amorphous HfO$_{2}$ film with Pt(111) top and bottom electrodes, interface 1 by HSE06 hybrid DFT (remark: one small model of the interface; run without spin; this method failed its lab check on electron barriers) => valence band offset between the electrode Fermi level and the oxide VBM 2.33 eV
amorphous HfO$_{2}$ film with Ru(0001) top and bottom electrodes, interface 2 by HSE06 hybrid DFT (remark: one small model of the interface; run without spin; this method failed its lab check on electron barriers) => valence band offset between the electrode Fermi level and the oxide VBM 2.85 eV
a stack of amorphous SiO2 between TiN(001) electrodes with 1.7 more O per nm², interface 2 by LAK (remark: one small model of the interface; the same calculation in HSE06 failed its lab check on electron barriers) => valence band offset between the electrode Fermi level and the oxide VBM 3.92 eV
a stack of monoclinic ZrO2(010) between TiN(001) electrodes, interface 2 by HSE06 hybrid DFT (remark: one small model of the interface; this method failed its lab check on electron barriers) => valence band offset between the electrode Fermi level and the oxide VBM 4.67 eV